{"compound": "tetragonal CuCdAuSiTe4", "space_group": "I-4", "system": "temperature: 300, bands: hse06, doping: 19", "method": "Boltzmann transport with scattering in proportion to the density of states (r2SCAN's bands fitted to HSE06's, with spin-orbit coupling)", "Seebeck coefficient at 300 K and an electron concentration of 10¹⁹ cm⁻³ (scattering rate proportional to the DOS) [μV K⁻¹]": -15, "Seebeck coefficient α at n_h = 10¹⁹ cm⁻³ and T = 300 K with relaxation time τ ∝ 1/DOS [μV K⁻¹]": 110}
{"compound": "PbS", "space_group": "Cmcm", "system": "temperature: 300, bands: hse06, doping: 19", "method": "Boltzmann transport with scattering in proportion to the density of states (r2SCAN's bands fitted to HSE06's, with spin-orbit coupling)", "Seebeck coefficient at 300 K and an electron concentration of 10¹⁹ cm⁻³ (scattering rate proportional to the DOS) [μV K⁻¹]": -121, "Seebeck coefficient α at n_h = 10¹⁹ cm⁻³ and T = 300 K with relaxation time τ ∝ 1/DOS [μV K⁻¹]": 150}
{"compound": "cubic K4CdGa12Sb6P4", "space_group": "I-43m", "system": "temperature: 300, bands: hse06, doping: 19", "method": "Boltzmann transport with scattering in proportion to the density of states (r2SCAN's bands fitted to HSE06's, with spin-orbit coupling)", "Seebeck coefficient at 300 K and an electron concentration of 10¹⁹ cm⁻³ (scattering rate proportional to the DOS) [μV K⁻¹]": -232, "Seebeck coefficient α at n_h = 10¹⁹ cm⁻³ and T = 300 K with relaxation time τ ∝ 1/DOS [μV K⁻¹]": 306}
{"compound": "tetragonal Ag2ZnGeTe4", "space_group": "I-4", "system": "temperature: 300, bands: hse06, doping: 19", "method": "Boltzmann transport with scattering in proportion to the density of states (r2SCAN's bands fitted to HSE06's, with spin-orbit coupling)", "Seebeck coefficient at 300 K and an electron concentration of 10¹⁹ cm⁻³ (scattering rate proportional to the DOS) [μV K⁻¹]": -167, "Seebeck coefficient α at n_h = 10¹⁹ cm⁻³ and T = 300 K with relaxation time τ ∝ 1/DOS [μV K⁻¹]": 100}